Crystal; Symmetry; Case; Method; Remark; Result
alpha-quartz SiO2; P3221; vacancy of O next to interstitial H, net spin 0 μB at charge +3 and 1 μB at charge +2; HSE06 hybrid DFT; "one charge is never the lowest (negative U); the pair isn't bound at some charges; an unsure charge correction"; "E(2+/3+) - E_VBM 3.20 eV; E_CBM - E(2+/3+) 4.62 eV"
beta-trisilicon tetranitride; -; point defect Irᵢ, charge -2, spin 1/2, about C3h symmetry, nucleus: Si with 4 N at 1.78 to 1.86 Å and 1 Ir at 2.45 Å, 2.45 Å from the atom with the most spin, mean of 3 alike; PBEsol on HSE06 geometries; this charge is never the stable one; spin-up minus spin-down electron count in the atom's Voronoi cell 0.034 electrons
w-aluminium nitride; -; Ti_Al–O_N center, charge 0, spin 1, about Cs symmetry, nucleus: N with 3 Al at 1.85 to 1.86 Å and 1 Ti at 2.14 Å, 2.14 Å from the atom with the most spin; HSE06 hybrid DFT; -; atomic p spin population ρp (PAW sphere) -0.002 electrons
Ru₃₆W₂₄N₄₀ as a non-crystalline solid; -; prepared by melt quenching, static atoms; PBEsol + Kubo-Greenwood; "the same calculation in r2SCAN missed its lab check on glasses; a learned potential made the glass"; residual resistivity ρ0 216 micro-ohm cm
Si(100)-(2×1):H,OH (one of each per dimer, OH at the same end of every dimer in a row); -; "band of the bend of OH bonded to Si (mixed with the Si-O stretch of OH bonded to Si; motion of the slab's own bonds; one mode per cell) at the reacting site after the step O-H* + HfCl4 → O-HfCl3* + HCl, cell area 1.2 nm²"; DFT (PBEsol); "not checked against measurements; the product may have lower forms; rough, from few k-points"; IR band intensity per simulation cell (sum over both field directions parallel to the surface) 73 km/mol
O-decorated V_N near the interface between HfO₂ and GaN(0001); -; 1.5 Å from the HfO₂/Ga-face GaN(0001) interface (interface 1), on the GaN side; HSE06 hybrid DFT; "one site in one model; the defect moves or rebonds away from this site; includes a wider rearrangement of the stack; its depth differs with its charge; not checked against measurements"; energy cost of removing the bound O as a free atom with EF at the conduction band edge of GaN 6.17 eV
NiSi (nickel monosilicide); Pnma, orthorhombic; pair of substitutional As on the Si site and off-centre substitutional N on the Ni site, MnP-type lattice, 96-site supercell, 3.21 Å apart on sites 3.93 Å apart, with 1 host neighbour(s) in common, N next to 3 Si and 1 Ni; RPBE on rescaled r2SCAN geometries; "not checked against measurements; may include binding to the vacancy beside N; the interaction reaches far, so further shells and periodic images may matter"; binding energy Eb (positive values indicate an attractive interaction) 0.112 eV
zircon (ZrSiO₄); -; point defect N_O, net spin moment: 0 μB for charge +5, 1 μB for charge +4, metastable defect configuration for charge +4; DD-r2SCAN; "it has rearranged away from the named sites; the same atoms are lower as another defect; an unsure charge correction"; "E(4+/5+) - E_VBM 2.65 eV; E_CBM - E(4+/5+) 5.03 eV"
Cu (copper); Fm3̄m, cubic; (100) cleavage through a layer of substitutional Te on Cu sites, 3.92 Te atoms/nm² (1 per 4 primitive surface cells), charge-neutral supercell, cleaved between atomic layers 1.79 Å apart; PBEsol on rescaled r2SCAN geometries; not checked against measurements; "change in work of separation per Te solute atom vs. the undoped crystal, without surface relaxation -1.67 eV; ideal cleavage strength (rigid separation, estimated at the opening where the r2SCAN stress peaks) 17.9 GPa; estimated change in peak cohesive stress (σ_max − σ_max,pure)/σ_max,pure at the r2SCAN peak-traction opening -28.2 %"
amorphous multicomponent oxide with In, Ga and Zn cations in a mole ratio of 1:3:6; -; "O atom (bonded to 4 Zn; 2.98 Å from the defect) at an O vacancy (charge +2; the missing O was bonded to 2 Ga and 2 Zn; nearest metals Zn at 2.1 Å, Ga at 2.5 Å, Zn at 2.5 Å, Ga at 3.3 Å and Ga at 3.3 Å)"; r2SCAN meta-GGA; "not checked against measurements; a learned potential made the glass; includes a lasting rearrangement of the glass; without the cell's charged background, about 0.2 eV higher per unit of positive charge; with the core hole its sign may differ"; "initial-state chemical shift of the O 1s binding energy from its mean in the defect-free film -0.04 eV; initial-state ΔBE(O 1s) vs. the same atom without the defect -0.10 eV"
gaseous SbH2(OtBu); -; name: (tert-butoxo)dihydridoantimony; G0W0@ωB97X-D3(BJ)//ωB97X-D3(BJ); not checked against measurements; "EB of occupied level 14 (numbered from the HOMO, degenerate levels grouped) 22.4 eV; EB of occupied level 15 (numbered from the HOMO, degenerate levels grouped) 24.8 eV; EB of occupied level 16 (numbered from the HOMO, degenerate levels grouped) 30.0 eV"
zinc blende AlN co-doped with 12.5% Mg and 12.5% Zr on the cation sites; -; fully relaxed Al₃₆Mg₆Zr₆N₄₈ supercell, one special quasi-random structure; HSE06 on r2SCAN+rVV10 geometries; not checked against measurements; energy relative to the wurtzite phase 123.3 meV per formula unit